Task: estimate the DFT (r2SCAN) result for dilute-limit La incorporation in B2 CoFe (remark: it replaces Fe; with a chemical potential of -0.43 eV for the replaced atom).
Answer: heat of solution from its element 4.06 eV

Task: estimate the DFT (r2SCAN) result for dilute-limit Al incorporation in ZnNi3La3 (space group Cmcm, no. 63) (remark: it replaces Zn; with a chemical potential of -0.55 eV for the replaced atom).
Answer: heat of solution from its element -0.94 eV

Q: What does DFT (r2SCAN) give for dilute-limit Cu incorporation in InTi3N (space group Pm-3m, no. 221) (remark: it replaces In; with a chemical potential of -0.47 eV for the replaced atom)?
A: The heat of solution from its element is -0.07 eV.

Task: estimate the DFT (r2SCAN) result for a dilute Zr solute in Mo5Ge3 (space group I4/mcm) (remark: it replaces Mo; with a chemical potential of -0.16 eV for the replaced atom).
Answer: heat of solution from its element -1.43 eV

Q: What does DFT (r2SCAN) give for a dilute Pd solute in Ni3Sn4 (space group C2/m) (remark: it replaces Ni; with a chemical potential of -0.42 eV for the replaced atom)?
A: The heat of solution from its element is -0.95 eV.

Q: What does DFT (r2SCAN) give for dilute-limit Ga incorporation in Cr5Ge3 (space group I4/mcm, no. 140) (remark: it replaces Ge; with a chemical potential of -0.03 eV for the replaced atom)?
A: The heat of solution from its element is -0.45 eV.

Q: What does DFT (r2SCAN) give for a dilute P solute in NiSi2 (space group Fm-3m) (remark: it replaces Si; with a chemical potential of -0.1 eV for the replaced atom)?
A: The heat of solution from its element is 0.52 eV.

Task: estimate the DFT (r2SCAN) result for a dilute P solute in TiTaC2 (space group P4/mmm) (remark: it replaces C; with a chemical potential of -0.82 eV for the replaced atom).
Answer: heat of solution from its element 0.53 eV

Q: What does DFT (r2SCAN) give for a dilute substitutional Ca impurity at the vanadium site (Ca_V) in cubic vanadium mononitride (remark: with a chemical potential of -1.42 eV for the replaced atom)?
A: The heat of solution from its element is -0.37 eV.

Q: What does DFT (r2SCAN) give for dilute-limit Al incorporation in Sn2GaNb5 (space group I4/mcm, no. 140) (remark: it replaces Ga; with a chemical potential of -0.94 eV for the replaced atom)?
A: The heat of solution from its element is -0.81 eV.

Task: estimate the DFT (r2SCAN) result for dilute-limit Cr incorporation in oP10-iron tetraboride (remark: it replaces Fe; with a chemical potential of -0.53 eV for the replaced atom).
Answer: heat of solution from its element -1.46 eV

Task: estimate the DFT (r2SCAN) result for a dilute Ga solute in hexagonal WC (space group P-6m2) (remark: it replaces W; with a chemical potential of -0.35 eV for the replaced atom).
Answer: heat of solution from its element 4.43 eV

Q: What does DFT (r2SCAN) give for dilute-limit Al incorporation in delta-SnAu (space group P63/mmc, no. 194) (remark: it replaces Sn; with a chemical potential of -0.26 eV for the replaced atom)?
A: The heat of solution from its element is -0.49 eV.

Q: What does DFT (r2SCAN) give for dilute-limit Cu incorporation in ordered Hf0.25Ti0.75N (space group Pm-3m, no. 221) (remark: it replaces Ti; with a chemical potential of -2.13 eV for the replaced atom)?
A: The heat of solution from its element is 1.91 eV.

Q: What does DFT (r2SCAN) give for dilute-limit Ni incorporation in antiperovskite SnMn3N (remark: it replaces Mn; with a chemical potential of -0.13 eV for the replaced atom)?
A: The heat of solution from its element is 0.41 eV.

Task: estimate the r2SCAN+rVV10 result for dilute-limit Co incorporation in α-stannous oxide (space group P4/nmm, no. 129) (remark: it replaces Sn; with a chemical potential of 0.0 eV for the replaced atom).
Answer: heat of solution from its element 1.34 eV